DFT-r2SCAN predicts that Ca4Co4BC3 [I4mm, tetragonal] has a crystal density of 3.875 g/cc, an average distance from each atom to its closest neighbor of 2.228 angstrom, a lattice parameter a of 4.794 angstrom, a c-axis length of 16.52 angstrom, a C–neighbour distance averaged over the 4 closest atoms of 1.938 angstrom and a B–neighbour distance averaged over the 4 closest atoms of 1.991 angstrom. DFT-r2SCAN gives ordered LaAl0.25Ga0.75 [C2/m, monoclinic] a crystal density of 6.430 g/cc, an average distance from each atom to its closest neighbor of 2.963 angstrom, a lattice parameter a of 7.714 angstrom, a cell length b of 9.277 angstrom, a c-axis length of 5.715 angstrom and a β (conventional cell) of 90.36 degrees. DFT-r2SCAN predicts that Sr2CdPAs [Cmc21, orthorhombic] has a crystal density of 4.643 g/cc, an average distance from each atom to its closest neighbor of 2.830 angstrom, a lattice parameter a of 4.394 angstrom, a cell length b of 16.67 angstrom, a c-axis length of 7.686 angstrom and a Cd–neighbour distance averaged over the 3 closest atoms of 2.697 angstrom. DFT-r2SCAN gives ordered ScTe0.375Se0.625 [Imm2, orthorhombic] a crystal density of 5.264 g/cc, an average distance from each atom to its closest neighbor of 2.747 angstrom, a lattice parameter a of 3.926 angstrom, a cell length b of 26.50 angstrom, a c-axis length of 6.898 angstrom and a Te–neighbour distance averaged over the 6 closest atoms of 2.878 angstrom. DFT-PBEsol gives Cd3ZnSe4 [I-42m] a crystal density of 5.637 g/cc, an average distance from each atom to its closest neighbor of 2.516 angstrom, a lattice parameter a of 5.964 angstrom, a c-axis length of 11.90 angstrom and a Se–neighbour distance averaged over the 4 closest atoms of 2.583 angstrom. r2SCAN+D3(BJ) predicts that HfNb2Te6 [C2/m] has a crystal density of 7.522 g/cc, an average distance from each atom to its closest neighbor of 2.795 angstrom, a lattice parameter a of 14.91 angstrom, a cell length b of 3.759 angstrom, a c-axis length of 9.472 angstrom and a β (conventional cell) of 109.9 degrees. DFT-r2SCAN predicts that TaMoRuCo4Rh [Amm2, orthorhombic] has a crystal density of 12.00 g/cc, an average distance from each atom to its closest neighbor of 2.523 angstrom, a lattice parameter a of 4.178 angstrom, a cell length b of 5.253 angstrom, a c-axis length of 9.037 angstrom and a Co–neighbour distance averaged over the 12 closest atoms of 2.590 angstrom. DFT-r2SCAN gives CoSnO3 [R-3, rhombohedral] a crystal density of 6.589 g/cc, an average distance from each atom to its closest neighbor of 2.042 angstrom, a lattice parameter a of 5.303 angstrom, a c-axis length of 14.01 angstrom and a Sn–neighbour distance averaged over the 6 closest atoms of 2.087 angstrom. DFT-r2SCAN predicts that Cd2Ir2AlSn3 [Cm, monoclinic] has a crystal density of 10.27 g/cc, an average distance from each atom to its closest neighbor of 2.704 angstrom, a lattice parameter a of 9.807 angstrom, a cell length b of 4.037 angstrom, a c-axis length of 8.108 angstrom and a β (conventional cell) of 91.00 degrees. DFT-HSE06 predicts that La3MnInS7 [P63] (remark: not the ground state) has a crystal density of 4.685 g/cc, an average distance from each atom to its closest neighbor of 2.588 angstrom, a lattice parameter a of 10.21 angstrom, a c-axis length of 6.369 angstrom and an In–neighbour distance averaged over the 4 closest atoms of 2.447 angstrom. DFT-r2SCAN gives ordered TaPbSe0.25S1.75 [Cm, monoclinic] a crystal density of 8.665 g/cc, an average distance from each atom to its closest neighbor of 2.592 angstrom, a lattice parameter a of 36.53 angstrom, a cell length b of 3.379 angstrom, a c-axis length of 5.837 angstrom and a β (conventional cell) of 99.11 degrees. DFT-r2SCAN gives Ta2Ti3NbMo10 [Amm2, orthorhombic] a crystal density of 10.10 g/cc, an average distance from each atom to its closest neighbor of 2.736 angstrom, a lattice parameter a of 6.346 angstrom, a cell length b of 6.349 angstrom, a c-axis length of 12.72 angstrom and a Nb–neighbour distance averaged over the 8 closest atoms of 2.758 angstrom. DFT-r2SCAN gives ordered InCuHfSe2.5S0.5 [Pm, monoclinic] a crystal density of 6.573 g/cc, an average distance from each atom to its closest neighbor of 2.615 angstrom, a lattice parameter a of 8.737 angstrom, a cell length b of 3.807 angstrom, a c-axis length of 9.250 angstrom and a β (conventional cell) of 110.5 degrees. DFT-r2SCAN gives VCoNi [Imm2, orthorhombic] a crystal density of 8.416 g/cc, an average distance from each atom to its closest neighbor of 2.449 angstrom, a Ni–neighbour distance averaged over the 12 closest atoms of 2.514 angstrom and a Co–neighbour distance averaged over the 12 closest atoms of 2.504 angstrom. DFT-r2SCAN gives LiZrAu4 [F-43m, cubic] a crystal density of 13.04 g/cc, an average distance from each atom to its closest neighbor of 2.864 angstrom, a lattice parameter a of 7.671 angstrom and an Au–neighbour distance averaged over the 6 closest atoms of 2.712 angstrom. DFT-HSE06 predicts that ordered TaPtAl0.5In0.5 [P-4m2, tetragonal] has a crystal density of 12.97 g/cc, an average distance from each atom to its closest neighbor of 2.635 angstrom, an Al–neighbour distance averaged over the 4 closest atoms of 2.607 angstrom and an In–neighbour distance averaged over the 4 closest atoms of 2.692 angstrom. DFT-r2SCAN gives In8Al4P6Sb5As [Cm] a crystal density of 4.726 g/cc, an average distance from each atom to its closest neighbor of 2.539 angstrom, a lattice parameter a of 42.72 angstrom, a cell length b of 4.282 angstrom, a c-axis length of 7.393 angstrom and a β (conventional cell) of 99.87 degrees. DFT-r2SCAN predicts that Ir21AlCd2 [Immm, orthorhombic] has a crystal density of 20.49 g/cc, an average distance from each atom to its closest neighbor of 2.690 angstrom, a lattice parameter a of 5.478 angstrom, a cell length b of 7.725 angstrom, a c-axis length of 16.42 angstrom and a Cd–neighbour distance averaged over the 12 closest atoms of 2.763 angstrom. DFT-r2SCAN gives LiMgRh2Zn2 [P1, triclinic] a crystal density of 7.359 g/cc, an average distance from each atom to its closest neighbor of 2.599 angstrom, a lattice parameter a of 5.172 angstrom, a cell length b of 5.174 angstrom, a c-axis length of 6.715 angstrom and a Mg–neighbour distance averaged over the 14 closest atoms of 2.814 angstrom. DFT-r2SCAN predicts that Sc4ZrTi6Mn5P8 [Cmm2] (remark: doubtful) has a crystal density of 4.882 g/cc, an average distance from each atom to its closest neighbor of 2.582 angstrom, a lattice parameter a of 7.276 angstrom, a cell length b of 7.330 angstrom, a c-axis length of 13.79 angstrom and a Zr–neighbour distance averaged over the 5 closest atoms of 2.665 angstrom. DFT-PBEsol predicts that ordered CaLi4As1.5P0.5 [Pm, monoclinic] has a crystal density of 2.665 g/cc, an average distance from each atom to its closest neighbor of 2.604 angstrom, a lattice parameter a of 7.462 angstrom, a cell length b of 4.309 angstrom, a c-axis length of 7.983 angstrom and a β (conventional cell) of 108.2 degrees. DFT-PBEsol gives Sr4Cu3AgZn2 [Cm, monoclinic] a crystal density of 5.358 g/cc, an average distance from each atom to its closest neighbor of 2.759 angstrom, a lattice parameter a of 7.329 angstrom, a cell length b of 9.455 angstrom, a c-axis length of 7.294 angstrom and a β (conventional cell) of 107.0 degrees. DFT-HSE06 predicts that AgAlSiSe4 [I-4, tetragonal] has a crystal density of 4.569 g/cc, an average distance from each atom to its closest neighbor of 2.358 angstrom, a lattice parameter a of 5.834 angstrom, a c-axis length of 10.22 angstrom and a Se–neighbour distance averaged over the 3 closest atoms of 2.455 angstrom. DFT-PBEsol predicts that Ba2SrMnS5O [I4mm, tetragonal] has a crystal density of 4.279 g/cc, an average distance from each atom to its closest neighbor of 2.390 angstrom, a lattice parameter a of 7.082 angstrom, a c-axis length of 9.186 angstrom, an avg. NN distance (O) of 1.726 angstrom and an avg. NN distance (S) of 2.299 angstrom. DFT-r2SCAN gives IrPdPtAgO6 [R3, rhombohedral] a crystal density of 9.903 g/cc, an average distance from each atom to its closest neighbor of 2.031 angstrom, a lattice parameter a of 5.349 angstrom, a c-axis length of 14.16 angstrom, a Pt–neighbour distance averaged over the 6 closest atoms of 2.096 angstrom and a Pd–neighbour distance averaged over the 6 closest atoms of 2.094 angstrom. DFT-PBEsol gives Sc2Al4As5Se [C2, monoclinic] a crystal density of 4.745 g/cc, an average distance from each atom to its closest neighbor of 2.614 angstrom, a lattice parameter a of 6.571 angstrom, a cell length b of 11.29 angstrom, a c-axis length of 6.573 angstrom and a β (conventional cell) of 110.8 degrees. DFT-HSE06 predicts that Cs4MgAsP [R3m, rhombohedral] has a crystal density of 3.291 g/cc, an average distance from each atom to its closest neighbor of 3.130 angstrom, a lattice parameter a of 6.336 angstrom, a c-axis length of 28.81 angstrom, an avg. NN distance (As) of 2.463 angstrom and an avg. NN distance (P) of 2.376 angstrom. r2SCAN+D3(BJ) predicts that ZrW2MoSe8 [Pmm2, orthorhombic] has a crystal density of 7.628 g/cc, an average distance from each atom to its closest neighbor of 2.553 angstrom, a lattice parameter a of 3.379 angstrom, a cell length b of 12.95 angstrom, a c-axis length of 5.904 angstrom and a Se–neighbour distance averaged over the 3 closest atoms of 2.572 angstrom. DFT-HSE06 predicts that InLuO3 [Cmcm, orthorhombic] has a crystal density of 9.257 g/cc, an average distance from each atom to its closest neighbor of 2.173 angstrom, a lattice parameter a of 3.158 angstrom, a cell length b of 10.37 angstrom, a c-axis length of 7.402 angstrom and an In–neighbour distance averaged over the 6 closest atoms of 2.183 angstrom. Experiment gives InLuO3 (P63cm) a density of 8.3 g/cm³. DFT-r2SCAN predicts that Ti3NbSi2 [Fmm2, orthorhombic] has a crystal density of 5.184 g/cc, an average distance from each atom to its closest neighbor of 2.581 angstrom, a lattice parameter a of 4.975 angstrom, a cell length b of 8.666 angstrom, a c-axis length of 8.697 angstrom and a Ti–neighbour distance averaged over the 15 closest atoms of 2.990 angstrom. DFT-r2SCAN predicts that Hf2TiGe2 [C2/m] has a crystal density of 10.05 g/cc, an average distance from each atom to its closest neighbor of 2.597 angstrom, a lattice parameter a of 11.02 angstrom, a cell length b of 3.803 angstrom, a c-axis length of 9.852 angstrom and a β (conventional cell) of 118.4 degrees. rev-vdW-DF2 predicts that ordered Al3Te2.5Se1.5 [Pm, monoclinic] has a crystal density of 4.814 g/cc, an average distance from each atom to its closest neighbor of 2.604 angstrom, a lattice parameter a of 6.937 angstrom, a cell length b of 3.920 angstrom, a c-axis length of 13.28 angstrom and a β (conventional cell) of 98.04 degrees.